LiIrBiAsO6 [R3] was studied in HSE06, where its m_e* equals 0.93 m₀.
Within PBEsol, SiGe4C [P3m1] is found to have an atomic volume of 18.6 Å3/atom.